| formula | symmetry | case | method | remark | Fermi contact term of the ¹¹⁹Sn hyperfine interaction [MHz] | axial component b of the tin-119 hyperfine tensor (A∥ = A_iso + 2b) [MHz] |
|---|---|---|---|---|---|---|
| rutile tin dioxide | P4₂/mnm | Cr-on-Sn substitution, charge +1, spin 1/2, about D2h symmetry, nucleus: Sn with 6 O at 2.05 to 2.14 Å, 3.72 Å from the atom with the most spin, mean of 4 alike | DD-PBE0 on HSE06 geometries | the ground state is unsure; the isotropic part lacks core polarization | -59.5 | -3.08 |